Calculated properties

Compound; Symmetry; System; Functional; Remark; Three-axis-averaged transverse orbital Δρ/ρ(0) at Bℓ = 100 T nm (ℓ the mean free path) [%]; Three-axis-averaged transverse orbital Δρ/ρ(0) at Bℓ = 1000 T nm (ℓ the mean free path) [%]; Ordinary (orbital) longitudinal magnetoresistance averaged over three axes at a field–mean-free-path product of 100 T nm [%]; Ordinary (orbital) longitudinal magnetoresistance averaged over three axes at a field–mean-free-path product of 1000 T nm [%]
PdBaSi; #198; r2SCAN-optimized geometry; r2SCAN + Boltzmann transport with a constant mean free path; not checked against measurements; 0.93; 49; 0.42; 15